According to BEEF-vdW, tetragonal Fe₇Co₃PdNi₃ (space group P4mm) (+5.4% shear deformation between [001] and [100]) has a net magnetic moment μ of 1.84 Bohr magnetons per atom.